DFT results

LAK run on BaCdC2O6 (space group R-3m, #166) (remark: doubtful) finished: mean electron mass = 0.71 m_e
PBE+D3(BJ) run on ordered W0.5Mo0.5O2 (space group P-6m2, #187) finished: mean electron mass = 0.65 m_e
r²SCAN+rVV10 run on ordered W0.25Mo0.75Te2 (space group Pmm2, #25) (remark: doubtful) finished: mean electron mass = 0.48 m_e
DFT (LDA) run on calcite-type GaBO3 (space group R-3c) finished: mean electron mass = 0.63 m_e